We ran DFT-r2SCAN on Pd6Ga2As (P-62m) and found that its ⟨q_Bader⟩(Pd) is -0.23 e, its ⟨q_Bader⟩(Ga) is 0.62 e and its ⟨q_Bader⟩(As) is 0.13 e.
When C10H16BrN3 (Cc) is calculated with r2SCAN+rVV10, the ⟨q_Bader⟩(C) is 0.20 e, the ⟨q_Bader⟩(H) is 0.17 e, the ⟨q_Bader⟩(N) is -1.31 e and the ⟨q_Bader⟩(Br) is -0.75 e.